First-principles data

Crystal & Symmetry & Functional & Shear modulus (Hill average) [GPa] & Young's modulus (Hill average) [GPa] & Highest zone-centre vibration of the computed cell [cm⁻¹] & Energy of mixing from ZrMoGe and TiMoGe in the Pnma structure [meV/atom] & Poisson's ratio (Hill average) & Longitudinal speed of sound in a polycrystal [km/s] \\
\hline
ZrTi₃Mo₄Ge₄ (zirconium titanium molybdenum germanide) & Pm & PET-OMat-S (machine-learned potential) & 91.56 & 232.5 & 318.1 & 8.265 & 0.270 & 6.154 \\